Fe2CoPt3Ni2 (Pmm2)
functional: SevenNet-0 (machine-learned potential)
ΔHf: -0.09 eV/atom

SrNaIn2 (Fm-3m)
functional: r2SCAN+SOC
remark: doubtful: it includes the strain energy of another functional's geometry
ΔHf: -0.33 eV/atom

LiAgTa2O6 (R32), 1 + 1 superlattice
functional: GGA-PBEsol
ΔHf: -2.38 eV/atom

NaAlS2 (P3m1)
functional: GGA-PBEsol
remark: doubtful: it includes the strain energy of another functional's geometry
ΔHf: -0.96 eV/atom

Co2Pt3PdNi2 (Pmm2)
functional: SevenNet-0 (machine-learned potential)
ΔHf: -0.02 eV/atom

HgZnSe2 (R3m)
functional: MACE-MPA-0 (machine-learned potential)
ΔHf: -0.44 eV/atom

In2GaAlAs4 (Pm)
functional: GGA-PBE
ΔHf: -0.29 eV/atom

MnFeCo2Pd2Ni2 (Pmmm), (2,2) superlattice
functional: GGA-PBEsol
ΔHf: 0.00 eV/atom

NbMoSSeTe2 (P3m1), (1,1) superlattice
functional: r²SCAN
remark: doubtful: it includes the strain energy of another functional's geometry
ΔHf: -0.65 eV/atom

Al2VSbO8 (P3m1), 1 + 1 superlattice
functional: AM05
remark: doubtful: it includes the strain energy of another functional's geometry
ΔHf: -2.16 eV/atom

CsAlF4 (caesium tetrafluoroaluminate) (I-4m2)
functional: GGA-PBEsol
ΔHf: -3.23 eV/atom

HfTiPdZn (P4mm), 1 + 1 superlattice
functional: MACE-MPA-0 (machine-learned potential)
ΔHf: -0.37 eV/atom